Computed values

With DFT (r2SCAN), we obtain for CaZnSi2O6 clinopyroxene a strongest IR peak position of 864 cm^-1, an intensity of the strongest IR band of 1070 km/mol, a sum of IR intensities of 7059 km/mol and an ωLO,max of 1124 cm^-1.